{"formula": "InGaZnO₄ quenched into the amorphous state at 270 K ps⁻¹", "case": "In atom (bonded to 6 O at 2.08 to 2.35 Å), defect-free, quenched sample 2", "xc": "r2SCAN with semicore states", "remark": "such values missed their lab check, which had only other elements; a learned potential made the glass", "indium-115 quadrupolar coupling C_Q [MHz]": 121}